DFT results

crystal  space group  case  method  remark  result
IrRh2Sn  I4/mmm  (100) surface, 5.9 Å film  PBE  doubtful: it includes the strain energy of another functional's geometry  specific surface energy 1.72 J/m2
NbN  -  (10-10) film, about 10 Å thick, with Mo for the outermost Nb  PBEsol  -  work function 3.80 eV
2H-CSi  -  gallium substitutional on silicon (Ga_Si), substitution level 1/18  PBEsol  -  lattice parameter a 3.083 Å; lattice parameter c 5.077 Å; average distance from the impurity site to the 4 nearest atoms 1.997 Å; per-atom volume change ΔV/V_0 1.058 %
Al2Ga3In3Sb8  Cm, #8  -  PBEsol  doubtful: it includes the strain energy of another functional's geometry  alloy formation enthalpy from the Amm2 parent compounds Ga3AlSb4 and In3AlSb4 7.411 meV atom⁻¹
MoSSe  P-3m1, #164  nanosheet, 2 monolayers  HSE06@PBE  -  conduction band minimum below the vacuum level 3.30 eV
S2SeZn3  P2_1, #4  arsenic substitutional on sulfur (As_S) (site 1 of 2), substitution level 1/8  LDA  -  calculated widest band gap in the vicinity of the Fermi level 1.056 eV; calculated occupied-unoccupied gap 0.000 eV
As2BiSbSe3Te3  -  nanosheet  HSE06  doubtful: it includes the strain energy of another functional's geometry  alloy formation energy referenced to the corresponding Bi3SbSe3Te3 and As3SbSe3Te3 sheets 7.235 meV atom⁻¹
Cl2Zn  Pna2_1, #33  (100) face, slab thickness = 6.4 Å  HSE06@PBE  -  ionization potential 8.53 eV